DFT results

HSE06@PBE run on MgCdZn2O4 [P3m1, #156] finished: calculated min. direct gap = 2.040 eV